bare W(110), reaction [CH2O]* + Mo(NtBu)2(NMe2)2 → NMe2* + [CH2O]Mo(NtBu)2(NMe2)* (Mo(NtBu)2(NMe2)2 = bis(tert-butylimido)bis(dimethylamido)molybdenum) at a full inhibitor layer of trimethoxy(propyl)silane (bound by Si(nPr)(OMe)3 → SiC5H13O2* + CH2O* + ½ H2; 2.0 per nm²), less one molecule per cell,, 1.48 nm² cell by r²SCAN+rVV10 (remark: an unconfirmed saddle; the reference layer relaxed to a lower form) -> reacting Mo···O separation at the transition state 2.10 Å, reacting Mo···N separation at the transition state 3.00 Å, reacting N···W separation at the transition state 2.12 Å
a-Al2O3 slab with 7.2 surface OH per nm², reaction MoCl5 → MoCl4* + Cl* at a full inhibitor layer of dichlorodimethylsilane (bound by SiMe2Cl2 + H* → SiC2H6Cl* + HCl; 3.6 per nm²), less one molecule per cell,, simulation cell cross-section 1.11 nm² by r²SCAN+rVV10 (remark: one patch of a glass that a learned potential made; the slab has a lower form) -> reacting Mo···O separation at the transition state 2.79 Å, reacting Cl···Al separation at the transition state 2.50 Å, reacting Mo···Cl separation at the transition state 2.35 Å, reacting O···Al separation at the transition state 1.81 Å
bare Pt(111) slab, reaction [C2H3O2]* + MoCl5 → Cl* + [C2H3O2]MoCl4* at a full inhibitor layer of acetic acid (bound by AcOH → C2H3O2* + ½ H2; 7.2 per nm²), simulation cell cross-section 1.67 nm² by r²SCAN+rVV10 (remark: an unconfirmed saddle) -> reacting Mo···O separation at the transition state 2.87 Å, reacting Mo···Cl separation at the transition state 2.39 Å, reacting Cl···Pt separation at the transition state 4.54 Å
bare Cu(111) slab, reaction [C2H3O2]* + MoCl5 → Cl* + [C2H3O2]MoCl4* at a full inhibitor layer of acetic acid (bound by AcOH → C2H3O2* + ½ H2; 6.7 per nm²), simulation cell cross-section 1.48 nm² by r²SCAN+rVV10 (remark: an unconfirmed saddle) -> reacting Mo···O separation at the transition state 2.70 Å, reacting Mo···Cl separation at the transition state 2.29 Å, reacting Cl···Cu separation at the transition state 4.74 Å